Calculated properties

the gas-phase dissociation SiMe(NH2)3 → SiMe(NH2)2 + NH2 was studied in CCSD(T)//ωB97X-D3(BJ) (remark: not checked against measurements), where its bond dissociation energy at 0 K equals 4.79 eV.
Within ωB97M-V//ωB97X-D3(BJ), the dissociation of gaseous GeHFCl2⁺ into GeHCl2 and F⁺ (remark: not checked against measurements) is found to have a dissociation energy at 0 K of 11.26 eV.
Within HSE06 + transition-state theory with a kT/h prefactor, a near-interface C dangling bond with three Si back-bonds at SiO2 on both polar faces of 4H-SiC, in model 3 (0.8 Å into the 4H-SiC from interface 2, the C face, (000-1), of 4H-SiC against SiO2, total charge 0, reaction: C• + H2 → C-H + H) (remark: one path at one site in one model; this method missed its lab check) is found to have a log10 of the zero-point-corrected forward rate per second (at 125 °C) of 6.8, a log10 of the zero-point-corrected forward rate per second (at 400 °C) of 9.5, a log10 of the zero-point-corrected reverse rate per second (at 125 °C) of 6.8 and a log10 of the zero-point-corrected reverse rate per second (at 400 °C) of 9.5.
the reaction HOCl + SiH2(SiH3)2 → HCl + SiH(OH)(SiH3)2 in aqueous solution (undissociated solutes at 1 mol L⁻¹ in pure water, no explicit solvent molecules) was studied in ωB97M-V/C-PCM//B3LYP-D4 (remark: checked against only a few measurements), where its Gibbs energy of reaction at 25 °C equals -314.2 kJ/mol.